Calculated properties

r2SCAN+SOC run on ZrNbAs (I4/mmm) finished: density of states within about 0.2 eV of the Fermi level = 0.511 states/eV per atom